First-principles data

An O atom (bonded to 2 Si at 1.62 Å with an angle of 128°; 2.2 Å from the defect's centre; 5.3 Å into the amorphous SiO2 from the interface) at a Si dangling bond (backed by three O) with added Cl (charge 0; 4.6 Å into the amorphous SiO2 from the interface) in a stack of SiO<sub>2</sub> on (110)-oriented Si<sub>0.75</sub>Ge<sub>0.25</sub> strained to match the silicon lattice was studied in DFT-HSE06 (remark: one small model of the interface), where its IAO partial charge on O in the ground state equals -0.91 e.
An O atom (bonded to 1 Zn at 1.94 Å, 1 Ga at 1.99 Å and 1 In at 2.10 Å; 2.8 Å from the defect's centre; 6.6 Å into the amorphous InGaZnO4 from the other interface) at an O vacancy with added 2 H (charge +4; 6.3 Å into the amorphous InGaZnO4 from the interface) in a stack of amorphous Al<sub>2</sub>O<sub>3</sub> on an amorphous InGaZnO<sub>4</sub> substrate was studied in DFT-HSE06 (remark: one small model of the interface; includes a wider rearrangement of the stack; an unsure alignment; the passivant doesn't stay bonded at the defect), where its IAO partial charge on O in the ground state equals -0.93 e.
An O atom (bonded to 3 Hf at 2.02 to 2.25 Å; 2.3 Å from the defect's centre; 3.3 Å into the amorphous HfO2 from the SiO2/HfO2 interface nearest the channel's upper face) at an O vacancy (charge +2; 2.7 Å into the amorphous HfO2 from the SiO2/HfO2 interface nearest the channel's upper face) in a stack of HfO2/SiO2 on Si(001) was studied in DFT-HSE06 (remark: one small model of the interface), where its IAO partial charge on O in the ground state equals -0.77 e.
An O atom (bonded to 1 Ga at 1.84 Å, 1 Zn at 1.99 Å and 1 In at 2.15 Å; 2.0 Å from the defect's centre; 1.9 Å into the amorphous InGaZn4O7 from the interface) at a Zn vacancy with added H (charge -1; 1.4 Å into the amorphous InGaZn4O7 from the interface) in a stack of amorphous HfO<sub>2</sub> on an amorphous InGaZn<sub>4</sub>O<sub>7</sub> substrate was studied in DFT-HSE06 (remark: one small model of the interface; includes a wider rearrangement of the stack; the passivant doesn't stay bonded at the defect), where its IAO partial charge on O in the ground state equals -0.94 e.
Within DFT-HSE06, an O atom (bonded to 1 Si at 1.60 Å and 1 Hf at 2.06 Å with an angle of 103°; 2.6 Å from the defect's centre; 0.9 Å into the amorphous SiO2 from the interface) at interstitial H (charge -1; 1.1 Å into the orthorhombic HfO2 from the interface) in a stack of layer of (100)-oriented o-HfO<sub>2</sub> with an amorphous SiO<sub>2</sub> underlayer (remark: one small model of the interface) is found to have an IAO partial charge on O in the ground state of -0.88 e.
An O atom (bonded to 2 Si at 1.61 to 1.62 Å with an angle of 138°; 2.0 Å from the defect's centre; 3.5 Å into the amorphous SiO2 from the interface) at a Si dangling bond (backed by three O) with added F (charge 0; 2.6 Å into the amorphous SiO2 from the interface) in a stack of model 4 of the SiO<sub>2</sub>/Si(001) interface was studied in DFT-HSE06 (remark: one small model of the interface), where its IAO partial charge on O in the ground state equals -0.92 e.
Within DFT-HSE06, an O atom (bonded to 2 Ge at 1.75 to 1.78 Å with an angle of 135°; 3.6 Å from the defect's centre; 0.8 Å into the amorphous GeO2 from the interface) at a Ge dangling bond (backed by three Ge) (charge -1; 1.3 Å into the Ge from the interface) in a stack of GeO<sub>2</sub>/Ge(001) interface (remark: one small model of the interface) is found to have an IAO partial charge on O in the ground state of -0.83 e.
An added O atom (bonded to 1 O at 1.30 Å and 2 In at 2.43 to 2.49 Å; 2.7 Å into the amorphous InGaZnO4 from the interface) at interstitial O (charge +1; spin moment 1 μB; 2.7 Å into the amorphous InGaZnO4 from the interface) in a stack of amorphous SiO<sub>2</sub> on an amorphous InGaZnO<sub>4</sub> substrate was studied in DFT-HSE06 (remark: one small model of the interface; includes a wider rearrangement of the stack), where its IAO partial charge on O in the ground state equals -0.19 e.